DFT results

## Si$_{36}$N$_{22}$C$_{28}$H$_{54}$ model of a-SiCN:H at 39 at% H, 5 configurations, 140 atoms/cell
r2SCAN+rVV10 results
remark: the glass is a bond-switching model
theoretical median energy gap at the Gamma point, counting tail states: 3.89 eV

## amorphous Si$_4$O$_5$N$_2$ network, 5 configurations, 110 atoms/cell
r2SCAN on r2SCAN+rVV10 geometries results
remark: a learned potential made the glass
theoretical median energy gap at the Gamma point, counting tail states: 4.33 eV

## hydrogenated amorphous carbon (a-C:H, 36 at.% H, C$_{96}$H$_{54}$ cell), 5 configurations, 150 atoms/cell
r2SCAN+rVV10 results
remark: the glass is a bond-switching model
theoretical median energy gap at the Gamma point, counting tail states: 2.04 eV

## amorphous Ta$_3$N$_5$ network, 5 configurations, 112 atoms/cell
PBE0-D3(BJ) on r2SCAN+rVV10 geometries results
remark: a learned potential made the glass
theoretical median energy gap at the Gamma point, counting tail states: 3.00 eV

## sp²-bonded amorphous phase of BN, 5 configurations, 132 atoms/cell
PBE0-D3(BJ) on r2SCAN+rVV10 geometries results
remark: the glass is a bond-switching model
theoretical median energy gap at the Gamma point, counting tail states: 4.10 eV

## Si$_{28}$B$_6$P$_4$O$_{75}$ model of BPSG with three B and two P for every 14 Si, 5 configurations, 113 atoms/cell
PBE0-D3(BJ) on r2SCAN+rVV10 geometries results
remark: the glass is a bond-switching model
theoretical median energy gap at the Gamma point, counting tail states: 7.77 eV

## hydrogenated amorphous silicon, with 10% H (modelled as H12Si108), over 5 cells of 120 atoms
PBE0-D3(BJ) on r2SCAN+rVV10 geometries results
remark: a learned potential made the glass
theoretical median energy gap at the Gamma point, counting tail states: 2.23 eV

## Si$_{36}$O$_{75}$H$_6$ model of amorphous SiO$_2$ with a 1:6 OH-to-Si ratio, 5 configurations, 117 atoms/cell
rev-vdW-DF2 on r2SCAN+rVV10 geometries results
remark: the glass is a bond-switching model
theoretical median energy gap at the Gamma point, counting tail states: 5.36 eV

## bond-switch-generated a-SiO$_2$ of normal density, 5 configurations, 108 atoms/cell
PBE0-D3(BJ) on r2SCAN+rVV10 geometries results
remark: the glass is a bond-switching model
theoretical median energy gap at the Gamma point, counting tail states: 8.31 eV

## amorphous Ga2O3, over 5 cells of 105 atoms
r2SCAN on r2SCAN+rVV10 geometries results
remark: a learned potential made the glass
theoretical median energy gap at the Gamma point, counting tail states: 2.48 eV

## amorphous MgSiO$_3$ network, 5 configurations, 110 atoms/cell
PBE0-D3(BJ) on r2SCAN+rVV10 geometries results
remark: a learned potential made the glass
theoretical median energy gap at the Gamma point, counting tail states: 6.20 eV